harmonic transition-state theory on r2SCAN+rVV10//rev-vdW-DF2 predicts that cleavage of hydrogen from surface-bound PH2, with PH and H both staying adsorbed, on CoSi2(111) terminated by silicon (remark: the same calculation in rev-vdW-DF2 missed its lab check on barriers; the barrier may be too low, as DFT didn't follow the whole path) has a log10 k_fwd (s⁻¹) at 200 °C of 7.8, a log10 k_fwd (s⁻¹) at 300 °C of 8.8, a log10 k_fwd (s⁻¹) at 400 °C of 9.4 and a log10 of the reverse rate constant in s⁻¹ at 300 °C, per site at unit coverages of 6.5.
harmonic transition-state theory on RPBE//rev-vdW-DF2 predicts that O–P bond cleavage in adsorbed PO, leaving O* and P*, on RhAl(110) with mixed Al/Rh termination has a log10 k_fwd (s⁻¹) at 200 °C of 5.5, a log10 k_fwd (s⁻¹) at 300 °C of 6.8, a log10 k_fwd (s⁻¹) at 400 °C of 7.7 and a log10 of the reverse rate constant in s⁻¹ at 300 °C, per site at unit coverages of 7.6.
harmonic transition-state theory on rev-vdW-DF2 gives the reaction BN* → B* + N* on Ru/Si-terminated CsCl-type RuSi(110) (remark: this method missed its lab check on barriers; the surface itself rearranges; only an estimate, as no saddle converged) a log10 k_fwd (s⁻¹) at 200 °C of -1.7, a log10 k_fwd (s⁻¹) at 300 °C of 0.8, a log10 k_fwd (s⁻¹) at 400 °C of 2.6 and a log10 of the reverse rate constant in s⁻¹ at 300 °C, per site at unit coverages of 8.5.
harmonic transition-state theory on optB88-vdW//rev-vdW-DF2 gives the reaction Rh(EtCp)* + O* → Rh(cyclo[C(CHCH3)CHCHCHCH])* + OH* on Rh(111) (remark: the same calculation in rev-vdW-DF2 missed its lab check on barriers; the barrier may be too low, as DFT didn't follow the whole path) a log10 of the site-normalized forward rate constant in s⁻¹ at unit coverages, 200 °C of 2.8, a log10 of the site-normalized forward rate constant in s⁻¹ at unit coverages, 300 °C of 4.6, a log10 of the site-normalized forward rate constant in s⁻¹ at unit coverages, 400 °C of 5.8 and a log10 of the reverse rate constant in s⁻¹ at 300 °C, per site at unit coverages of 6.3.
harmonic transition-state theory on RPBE//rev-vdW-DF2 predicts that SiHF* → SiH* + F* on the Si-terminated C54-TiSi2(111) surface (remark: the surface itself rearranges) has a log10 k_fwd (s⁻¹) at 200 °C of 1.6, a log10 k_fwd (s⁻¹) at 300 °C of 3.4, a log10 k_fwd (s⁻¹) at 400 °C of 4.8 and a log10 of the reverse rate constant in s⁻¹ at 300 °C, per site at unit coverages of 6.2.
harmonic transition-state theory on rev-vdW-DF2 predicts that the reaction Ni(tmeda)Cl* → Ni(tmeda)* + Cl* on Ni/Si-terminated NiSi(111) (tmeda: tetramethylethylenediamine) (remark: this method missed its lab check on barriers; no saddle, as the path falls straight to the products) has a log10 k_fwd (s⁻¹) at 200 °C of 12.7, a log10 k_fwd (s⁻¹) at 300 °C of 12.7, a log10 k_fwd (s⁻¹) at 400 °C of 12.7 and a log10 of the reverse rate constant in s⁻¹ at 300 °C, per site at unit coverages of 5.3.
harmonic transition-state theory on RPBE//rev-vdW-DF2 gives the dissociation of adsorbed MoO2Cl into adsorbed MoOCl and O on Mo/Si-terminated tetragonal MoSi2(110) a log10 k_fwd (s⁻¹) at 200 °C of 8.2, a log10 k_fwd (s⁻¹) at 300 °C of 8.9, a log10 k_fwd (s⁻¹) at 400 °C of 9.4 and a log10 of the reverse rate constant in s⁻¹ at 300 °C, per site at unit coverages of 6.8.
harmonic transition-state theory on RPBE//rev-vdW-DF2 predicts that RuO(CH2CHCHCH2)(ads) → Ru(CH2CHCHCH2)(ads) + O(ads) on the Ru(0001) surface has a log10 k_fwd (s⁻¹) at 200 °C of 10.2, a log10 k_fwd (s⁻¹) at 300 °C of 10.7, a log10 k_fwd (s⁻¹) at 400 °C of 11.0 and a log10 of the reverse rate constant in s⁻¹ at 300 °C, per site at unit coverages of 7.9.
harmonic transition-state theory on RPBE//rev-vdW-DF2 predicts that the reaction Ti(N(CH3)2)2Cl2* + AlH3* → Ti(N(CH3)2)2Cl* + AlH3Cl* on Al-terminated Al3Ti(110) has a log10 of the site-normalized forward rate constant in s⁻¹ at unit coverages, 200 °C of 5.4, a log10 of the site-normalized forward rate constant in s⁻¹ at unit coverages, 300 °C of 6.8, a log10 of the site-normalized forward rate constant in s⁻¹ at unit coverages, 400 °C of 7.7 and a log10 of the reverse rate constant in s⁻¹ at 300 °C, per site at unit coverages of 2.6.
harmonic transition-state theory on rev-vdW-DF2 gives cleavage of fluorine from surface-bound SiF2CH3, with SiFCH3 and F both staying adsorbed, on NiSi2(111) terminated by silicon (remark: this method missed its lab check on barriers) a log10 k_fwd (s⁻¹) at 200 °C of 2.5, a log10 k_fwd (s⁻¹) at 300 °C of 4.2, a log10 k_fwd (s⁻¹) at 400 °C of 5.4 and a log10 of the reverse rate constant in s⁻¹ at 300 °C, per site at unit coverages of 7.0.
harmonic transition-state theory on rev-vdW-DF2 predicts that the reaction Mo(N(CH3)2)* + O* → Mo(CH3NCH2)* + OH* on Mo(111) (remark: this method missed its lab check on barriers) has a log10 of the site-normalized forward rate constant in s⁻¹ at unit coverages, 200 °C of 2.8, a log10 of the site-normalized forward rate constant in s⁻¹ at unit coverages, 300 °C of 4.5, a log10 of the site-normalized forward rate constant in s⁻¹ at unit coverages, 400 °C of 5.7 and a log10 of the reverse rate constant in s⁻¹ at 300 °C, per site at unit coverages of 9.3.
harmonic transition-state theory on r2SCAN+rVV10//rev-vdW-DF2 predicts that CHNH(ads) → CNH(ads) + H(ads) on the Ir(111) surface (remark: the same calculation in rev-vdW-DF2 missed its lab check on barriers) has a log10 k_fwd (s⁻¹) at 200 °C of 5.2, a log10 k_fwd (s⁻¹) at 300 °C of 6.6, a log10 k_fwd (s⁻¹) at 400 °C of 7.5 and a log10 of the reverse rate constant in s⁻¹ at 300 °C, per site at unit coverages of 4.1.
harmonic transition-state theory on RPBE//rev-vdW-DF2 predicts that the reaction AlH(N(CH3)2)* → Al(N(CH3)2)* + H* on Al-terminated θ-CuAl2(001) has a log10 k_fwd (s⁻¹) at 200 °C of 3.5, a log10 k_fwd (s⁻¹) at 300 °C of 5.2, a log10 k_fwd (s⁻¹) at 400 °C of 6.3 and a log10 of the reverse rate constant in s⁻¹ at 300 °C, per site at unit coverages of 8.2.
harmonic transition-state theory on r2SCAN+rVV10//rev-vdW-DF2 gives CH3CHC* -> CH2CHC* + H* on PtSi(011) with Si termination, in the b < a < c setting (remark: the same calculation in rev-vdW-DF2 missed its lab check on barriers; the surface itself rearranges) a log10 k_fwd (s⁻¹) at 200 °C of 2.8, a log10 k_fwd (s⁻¹) at 300 °C of 4.4 and a log10 k_fwd (s⁻¹) at 400 °C of 5.6.
harmonic transition-state theory on optB88-vdW//rev-vdW-DF2 predicts that CNH2(ads) → CNH(ads) + H(ads) on HfSi(210) (Si termination, b < c < a setting) (remark: the same calculation in rev-vdW-DF2 missed its lab check on barriers) has a log10 k_fwd (s⁻¹) at 200 °C of 2.8, a log10 k_fwd (s⁻¹) at 300 °C of 4.7, a log10 k_fwd (s⁻¹) at 400 °C of 6.1 and a log10 of the reverse rate constant in s⁻¹ at 300 °C, per site at unit coverages of 4.8.
harmonic transition-state theory on rev-vdW-DF2 gives the formation of Mo(NH2)Cl3* and HCl* from Mo(HCl)(NH2)Cl3* on the Mo/N-terminated (001) facet of β-phase Mo2N (remark: this method missed its lab check on barriers) a log10 k_fwd (s⁻¹) at 200 °C of 10.6, a log10 k_fwd (s⁻¹) at 300 °C of 11.0, a log10 k_fwd (s⁻¹) at 400 °C of 11.3 and a log10 of the reverse rate constant in s⁻¹ at 300 °C, per site at unit coverages of 9.8.
harmonic transition-state theory on RPBE//rev-vdW-DF2 predicts that the reaction cyclo[C(C)CHCHCHCH]* → CHCHCHC(C)CH* on Ni-terminated δ-Ni2Si(100) (axes b < a < c) has a log10 k_fwd (s⁻¹) at 200 °C of -5.2, a log10 k_fwd (s⁻¹) at 300 °C of -2.0, a log10 k_fwd (s⁻¹) at 400 °C of 0.2 and a log10(k_rev/s⁻¹) at 300 °C of 5.2.
harmonic transition-state theory on r2SCAN+rVV10//rev-vdW-DF2 predicts that SiFI(a) → SiI(a) + F(a) on CoSi(100)-Co/Si (remark: the same calculation in rev-vdW-DF2 missed its lab check on barriers; the slab's lower magnetic state isn't used) has a log10 k_fwd (s⁻¹) at 200 °C of 4.2, a log10 k_fwd (s⁻¹) at 300 °C of 5.7, a log10 k_fwd (s⁻¹) at 400 °C of 6.7 and a log10 of the reverse rate constant in s⁻¹ at 300 °C, per site at unit coverages of 7.3.
harmonic transition-state theory on r2SCAN+rVV10//rev-vdW-DF2 gives the reaction NH3* + I* → NH2* + HI* on Si-terminated ZrSi2(021) (axes c < a < b) (remark: the same calculation in rev-vdW-DF2 missed its lab check on barriers) a log10 of the site-normalized forward rate constant in s⁻¹ at unit coverages, 200 °C of -1.3, a log10 of the site-normalized forward rate constant in s⁻¹ at unit coverages, 300 °C of 1.2, a log10 of the site-normalized forward rate constant in s⁻¹ at unit coverages, 400 °C of 2.9 and a log10 of the reverse rate constant in s⁻¹ at 300 °C, per site at unit coverages of 8.3.
harmonic transition-state theory on RPBE//rev-vdW-DF2 predicts that N(CH3)3(a) → CH3N(CH2)CH3(a) + H(a) on CoAl(110)-Al/Co has a log10 k_fwd (s⁻¹) at 200 °C of 5.2, a log10 k_fwd (s⁻¹) at 300 °C of 6.5, a log10 k_fwd (s⁻¹) at 400 °C of 7.4, a log10 of the reverse rate constant in s⁻¹ at 300 °C, per site at unit coverages of 4.6 and a log10 of the reactive sticking probability at 300 °C of -10.2.
harmonic transition-state theory on optB88-vdW//rev-vdW-DF2 gives the reaction cyclo[CH(O)CH2CH2CHCHCH]* → cyclo[CCHCH(O)CH2CH2CH]* + H* on W(110) (remark: the same calculation in rev-vdW-DF2 missed its lab check on barriers) a log10 k_fwd (s⁻¹) at 200 °C of 9.4, a log10 k_fwd (s⁻¹) at 300 °C of 10.1, a log10 k_fwd (s⁻¹) at 400 °C of 10.6 and a log10 of the reverse rate constant in s⁻¹ at 300 °C, per site at unit coverages of 4.4.
harmonic transition-state theory on rev-vdW-DF2 gives the reaction AlH(N(CH3)3)* → Al(N(CH3)3)* + H* on Al-terminated γ-TiAl(110) (remark: this method missed its lab check on barriers) a log10 k_fwd (s⁻¹) at 200 °C of 11.7, a log10 k_fwd (s⁻¹) at 300 °C of 12.0, a log10 k_fwd (s⁻¹) at 400 °C of 12.2 and a log10 of the reverse rate constant in s⁻¹ at 300 °C, per site at unit coverages of 8.6.
harmonic transition-state theory on rev-vdW-DF2 predicts that the reaction SiH2OC(CH3)(CHC(CH3)(O))* → SiHOC(CH3)(CHC(CH3)(O))* + H* on Sc/Si-terminated ScSi(010) (axes c < a < b) (remark: this method missed its lab check on barriers; the program warned about an electronic state; the barrier may be too low, as DFT didn't follow the whole path) has a log10 k_fwd (s⁻¹) at 200 °C of 9.2, a log10 k_fwd (s⁻¹) at 300 °C of 9.8, a log10 k_fwd (s⁻¹) at 400 °C of 10.2 and a log10 of the reverse rate constant in s⁻¹ at 300 °C, per site at unit coverages of 7.1.
harmonic transition-state theory on optB88-vdW//rev-vdW-DF2 predicts that the reaction CNH2* → NH2* + C* on Si-terminated TiSi(210) (axes b < c < a) (remark: the same calculation in rev-vdW-DF2 missed its lab check on barriers) has a log10 k_fwd (s⁻¹) at 200 °C of -3.2, a log10 k_fwd (s⁻¹) at 300 °C of -0.2 and a log10 k_fwd (s⁻¹) at 400 °C of 1.9.